First-principles data

Within PET-OMat-S (machine-learned potential), InGa5Sb4As2 (space group P1) is found to have a Hill shear modulus of 27.78 GPa, a Hill-averaged Young's modulus of 69.44 GPa, a ν_H of 0.250, an empirically predicted hardness H_V of 4.194 GPa, a v_L (polycrystal) of 3.971 km s⁻¹ and a v_t (polycrystal) of 2.293 km s⁻¹.
Within MACE-MPA-0 (machine-learned potential), CdIn2SiO6 (space group R3) (remark: without LO-TO splitting) is found to have a highest phonon wavenumber at q = 0 (without LO–TO splitting) of 668 cm-1.
Within SCAN0, LiNbO3-type lithium tantalate is found to have a calculated smallest direct gap of 6.438 eV. Experimentally, it has a smallest direct gap of 4.9 eV (298 K).
Al2AsSb (space group R3m) (ε_[0001] = +2%, uniaxial) was studied in DFT-PBEsol, where its E(ε) − E(0) equals 3.380 meV per atom and its uniaxial stress (tension positive) equals 2.107 GPa.